{"compound": "SrP3", "space_group": "C2/m", "system": "As substituting for P (site 2 of 4), 1 in 24", "method": "HSE06 hybrid DFT", "calculated widest gap near the Fermi level [eV]": 0.922, "calculated gap between filled and empty levels [eV]": 0.922}
{"compound": "Nb₅W", "space_group": "C2/m", "method": "HSE06 hybrid DFT", "calculated band gap [eV]": 0.00}
{"compound": "CdMgSe₃Zn", "space_group": "Imm2", "method": "r2SCAN+rVV10", "calculated widest gap near the Fermi level [eV]": 1.806, "calculated gap between filled and empty levels [eV]": 1.806}
{"compound": "TiMo", "space_group": "Pmmn", "system": "(010) surface, 14.1 Å film", "method": "HSE06 hybrid DFT", "remark": "doubtful: it includes the strain energy of another functional's geometry", "surface energy [J/m²]": 2.78}
{"compound": "Ga₃Sc₅", "space_group": "C2/m", "system": "hafnium dopant on a scandium site (site 3 of 4), 1 in every 20 substituted", "method": "SCAN+rVV10", "remark": "doubtful: it includes the strain energy of another functional's geometry", "substitution energy [eV]": 0.37}
{"compound": "Cu3SbSe4", "space_group": "P-43m", "system": "Bi substituting for Se, 1 in 16", "method": "vdW-DF-cx", "density of states within about 0.4 eV of the Fermi level [states/eV per atom]": 0.442}
{"compound": "C₂SSc₄Se", "space_group": "P-6m2", "system": "(11-20) facet, 6.9 Å slab", "method": "DFT-LDA", "remark": "doubtful: it includes the strain energy of another functional's geometry", "surface energy [J/m²]": 1.73}
{"compound": "Ba₂NbO₆Ti", "space_group": "P4/mmm", "system": "neutral titanium self-interstitial, 30-atom supercell, referenced to the pure elements", "method": "optB88-vdW", "remark": "doubtful: it includes the strain energy of another functional's geometry", "formation energy [eV]": 5.46}
{"compound": "In5As2Sb3", "space_group": "R-3m", "method": "MACE-MPA-0 (machine-learned potential)", "volume [Å³ per atom]": 26.6}
{"compound": "CePdSb₂", "space_group": "P4/nmm", "system": "neutral vacancy on the palladium sublattice, 32-atom supercell, referenced to the pure elements", "method": "r2SCAN-L", "remark": "doubtful: it includes the strain energy of another functional's geometry", "formation energy [eV]": 0.77}
{"compound": "Cl₂MoO₂", "space_group": "Cc", "system": "neutral molybdenum self-interstitial, 30-atom supercell", "method": "HSE06 hybrid DFT", "remark": "doubtful: the result may have an error that comes from the set-up or the analysis", "largest spin moment on one atom [μB]": 1.977}
{"compound": "Al₄CuMo", "space_group": "P4/mmm", "system": "iron dopant on a copper site, 1 in every 4 substituted", "method": "HISS", "remark": "doubtful: it relaxed to a cell whose proportions differ from the given one's by over 8%", "density of states within about 0.4 eV of the Fermi level [states/eV per atom]": 0.325, "spin polarisation near the Fermi level [%]": -13.55, "net spin moment of the cell [μB]": 7.266, "largest spin moment on one atom [μB]": 2.935}
{"compound": "Al2BAs3", "space_group": "I-4m2", "system": "Ga substituting for B, 1 in 5", "method": "HSE06 hybrid DFT", "remark": "doubtful: it includes the strain energy of another functional's geometry", "substitution energy [eV]": -2.19}
{"compound": "Hf₅Si₃", "space_group": "P6₃/mcm", "method": "SOGGA", "density of states within about 0.4 eV of the Fermi level [states/eV per atom]": 0.481}
{"compound": "Au2Ag8Zn", "space_group": "C2/m", "method": "HSE06 hybrid DFT", "remark": "doubtful: it includes the strain energy of another functional's geometry", "formation energy [eV per atom]": -0.04}
{"compound": "In₂SSe", "space_group": "Imm2", "system": "2D form, 1L", "method": "PET-OMAD-S+D3(BJ) (machine-learned potential)", "cleavage energy [J/m²]": 0.48}